First-principles data

A two-dimensional crystal of Fe<sub>3</sub>NiS<sub>4</sub> was studied in PBE (remark: doubtful: the cell and its end members may not have kept one structure), where its mixing energy relative to isostructural FeS and NiS sheets equals -28.04 meV/atom.